Computed values

According to r2SCAN, Ir-193 Moessbauer spectrometry of Sr2Ir3Zn9 (space group C2/c) has a mean isomer shift against Ir metal of 0.22 mm/s. According to r2SCAN+U, Ac2FeSnO6 (space group P21/c) has an electron effective mass of 0.39 electron masses. At the r2SCAN level, HfRh5Ge (space group P4/mmm) shows a reflectance (450 nm) of 59 %, a reflectance (550 nm) of 51 %, a reflectance (633 nm) of 55 % and a reflectance (650 nm) of 57 %. At the r2SCAN level, CaRh2Sn2 (space group P4/nmm) shows a formation energy of -0.66 eV per atom. At the r2SCAN+rVV10 level, Mn3Se2S4 (space group P3m1) shows a states at the Fermi level per eV per atom of its element (Mn 3d) of 0.12, a states at the Fermi level per eV per atom of its element (Se 4p) of 0.19 and a states at the Fermi level per eV per atom of its element (S 3p) of 0.17. According to r2SCAN, CeRhSi3 (space group I4mm) has a volume of 17.5 Å³ per atom. According to r2SCAN, Ca2Au5Ge2 (space group P4/mmm) has a volume of 20.3 Å³ per atom. At the r2SCAN level, Zr2NiRh (space group Amm2) shows an elastic constant (C11) of 205 GPa, an elastic constant (C12) of 138 GPa, an elastic constant (C13) of 152 GPa, an elastic constant (C22) of 184 GPa, an elastic constant (C23) of 126 GPa and an elastic constant (C33) of 208 GPa. At the r2SCAN level, MoRu (space group C2/m) shows a wavelength (dip in reflectance) of 430 nm and a reflectance (dip in reflectance) of 63 %. At the r2SCAN level, ZnCrN2 (space group I-42d) shows a site moments (Cr) of 1.69 μB and a site moments (N) of -0.08 μB. According to r2SCAN, MnCuAu4 (space group C2/m) has a nearest neighbours (Cu–Au) of 2.70 Å and a nearest neighbours (Mn–Au) of 2.75 Å. According to r2SCAN, Li5AgCl6 (space group C2/m) has a hole mass (at 3° from [101]) of 0.92 m_e, a hole mass (along b) of 1.8 m_e and a hole mass (at 3° from [10−1]) of 13 m_e. At the r2SCAN level, MnAu3Zn4 (space group I4/mmm) shows a resistivity times mean free path along worst axis of 15.2 ×10⁻¹⁶ Ω m² and a spin polarisation of current of 54 %. According to r2SCAN shifted to the HSE06 gap, LaScO2Se (space group Cmcm) has a refractive index at long wavelengths of 2.41, an electronic permittivity of 5.81, a refractive index at 589 nm of 2.56, a birefringence at long wavelengths of 0.220, a birefringence at 589 nm of 0.286 and a Abbe number of 12. According to r2SCAN + SOC, KNa2NiO2 (space group I4/mmm) has a magnetic anisotropy constant of 0.24 MJ/m³ and a magnetic anisotropy energy of 0.14 meV per magnetic atom. At the r2SCAN level, PtSnGe (space group F-43m) shows an absorption of a small sphere in water (400 to 700 nm) of 14 μm²/μm³ and an absorption of a small sphere in water (700 to 1350 nm) of 5.9 μm²/μm³.